Calculated properties

Compound; Symmetry; Method; Average distance from I to the nearest atom [angstrom]
Cs2Pb2I3Br3; Pmc21; hybrid DFT (HSE06); 3.203